Calculated properties

## monoclinic ordered Ga0.125Al0.875P0.25As0.75 in Pm, -1% biaxial strain in the (100) plane
DFT (PBEsol) results
average volume per atom: 22 A^3/atom

## cubic SnZn6SiNF in F-43m
r2SCAN+SOC results
remark: doubtful
DOS near E_F (about ±0.2 eV): 0.251 states/eV per atom